Simulation summary

| Crystal | Case | Theory | Remark | ⁶⁷Zn NQCC (C_Q) [MHz] |
|---|---|---|---|---|
| amorphous InGaZnO4 (cooled at 3 K/ps) | Zn atom (bonded to 4 O; to 5 O without the defect; 3.63 Å from the defect) at interstitial H (charge -1; as H on metal; nearest metals Zn at 1.6 Å, Zn at 1.7 Å, Ga at 2.7 Å, In at 2.9 Å and In at 3.3 Å) | LAK on r²SCAN geometries | such values missed their lab check; a learned potential made the glass; usually not the lowest form at this charge | 21.8 |